Simulation summary

Task: estimate the rev-vdW-DF2//r2SCAN+rVV10 result for the reaction O-SbCl2* + Te(SiMe3)2 → O-SbCl(Te(SiMe3))* + SiMe3Cl (ligand swap with a co-reactant; following O-H* + SbCl3 → O-SbCl2* + HCl; the grafted Sb is bonded to one O of the surface) on OH-terminated α-cristobalite SiO2(101), 4.9 single SiOH/nm² (cell cross-section 1.63 nm² parallel to the surface) (remark: not checked against measurements).
Answer: adsorption energy before reaction (negative if bound) -0.94 eV, reaction energy (from the separated reactants to the separated products) -0.42 eV, reaction energy (from the separated reactants to the separated products, at the best site found) -0.76 eV, reaction energy (from the separated reactants to the adsorbed products, before desorption) -1.11 eV and desorption energy of the gaseous product 0.69 eV

Q: What does r²SCAN give for the strontium-lithium pair (Sr_Hf–Li_i) in monoclinic HfO2 (space group No. 14) (overall spin moment 0 μB when the defect charge is +1, 1 μB when it is 0) (remark: one charge is never the lowest (negative U); one vibration describes it poorly; from an extrapolated curve; such values missed their lab check)?
A: The Huang Rhys factor (charge +1, from the geometry of charge 0) is 59.